Computed values

| crystal | case | method | remark | lower limit of log10 of the uptake rate on TiN(100) over that on SiO2 (150 °C) | upper limit of log10 of the uptake rate on TiN(100) over that on SiO2 (150 °C) |
|---|---|---|---|---|---|
| bare TiN(100) vs. amorphous SiO2 (4.1 OH nm⁻²) | initial uptake of bis(ethylbenzene)molybdenum after the inhibitor (dimethylamino)trimethylsilane (100 Pa; a layer with a one-molecule gap in each cell wherever it stays), precursor at 10 Pa | transition-state theory on optB88-vdW//r²SCAN+rVV10 (no better than guessing on published processes) | r2SCAN+rVV10 missed its lab check on sticking probabilities; first steps on ideal surfaces, not a film's selectivity; one patch of a glass that a learned potential made; the limits are for a further step that takes 1 s or no time; the slab has a lower form; this approach missed its lab check on selectivity; uptake on SiO2 is rough; uptake on TiN(100) may be too high | 18.6 | 22.2 |